MACE-MPA-0 (machine-learned potential) gives TlSnBi [I4mm] a lowest optical phonon at the zone centre (negative if imaginary) of 35.04 cm⁻¹.
HSE06+D3(BJ) predicts that FeCoSe [P-3m1] has a magnetic moment of 1.7 μB/atom.
rVV10 predicts that ordered Ga0.875Al0.125Se [P3m1] has a calculated smallest direct gap of 0.465 eV.
OFR2 gives Ti6GeSb [Pm-3] a formation energy of -0.4 eV/atom.
SevenNet-l3i5 (machine-learned potential) gives AgPt7 [R-3m] an elastic constant C44 of 39.35 GPa, a Poisson's ratio (Hill average) of 0.386, a longitudinal speed of sound in a polycrystal of 3.896 km/s, a transverse speed of sound in a polycrystal of 1.676 km/s and an elastic Debye temperature of 224.2 K.
DFT-r2SCAN predicts that TiSi2O6 [C222] (P = 5 GPa) (remark: doubtful) has an electron effective mass of 3.10 m_e.
PET-MAD-S 1.6 (machine-learned potential) gives B4NP2As [P3m1] (P = 10 GPa) a volume of 10 Å³/atom.
DFT-PBEsol gives Mn4Co3Ni [I4/mmm] a formation energy of 0.0 eV/atom.
DFT-HSE06 predicts that Fe13Ge3 [Pm-3m] (-0.75% strain applied along the [110] axis) has a calculated band gap of 0.0 eV.
DFT-PBEsol gives TiNiCo6 [P4/mmm] (33% unlike-species pairs, P4/mmm ordering) a density of 8.819 g/cm³ and a mean distance to the nearest neighbour of 2.441 Å.
DFT-r2SCAN predicts that Au3Cu2 [P-3m1] (+1.2% strain applied along the [11-20] axis) has a volume of 16 Å³/atom.
LAK gives LaHfSbO6 [P312] (under biaxial strain of +1% in the (11-20) plane) a median energy of the optical transitions of 9.487 eV, an energy relative to the unstrained cell of 1.545 meV/atom and a mean in-plane stress, positive in tension of 1.976 GPa.